Computed values

compound; case; theory; remark; result
O replacing C in the Ti3AlC(001) / a-HfO2 / Ti3AlC(001) stack; depth in electrode 2.0 Å (from interface 1), coordination 6 Ti, sheet density 7.2×10¹³ cm⁻²; DFT (PBEsol); "one site in one model; not checked against measurements"; formation energy at the electrode's Fermi level (against O2 molecules and graphite) -3.38 eV
the gas-phase protolysis TaF5 + HN(CH3)2 → Ta(N(CH3)2)F4 + HF; -; PBE0-D3(BJ)//ωB97X-D3(BJ); the same calculation in ωB97M-V missed its lab check on transition metals' reaction enthalpies; reaction enthalpy at 298 K 45.3 kJ/mol